DFT results

[r2SCAN] Mo₂RhCu₅ in Amm2: formation enthalpy = 0.26 eV per atom